ωB97M-V/C-PCM//B3LYP-D4 predicts that the wet-chemical oxidation of the Ge-Si bond in SiGe (Ge(SiH$_3$)(OH)$_2$-SiH$_3$ cluster) by F⁻-containing aqueous H$_2$O$_2$ (3 further explicit waters, etchant at 1 mol/L, its parts already together, multistep oxidation) (remark: this method missed its lab check; the change with temperature is unreliable; ωB97M-V's barriers for Ge and SiGe are far above those from measured etch rates) has a log₁₀(k$_{TST}$/s⁻¹) per bond (80 °C, [preassociated etchant] = 1 M) of 2.3.